Calculated properties

Task: estimate the LDA (VWN) result for Cd1 La2 P2 Te1 in P-6m2.
Answer: hole eff. mass (directional harmonic avg.) 0.486 mₑ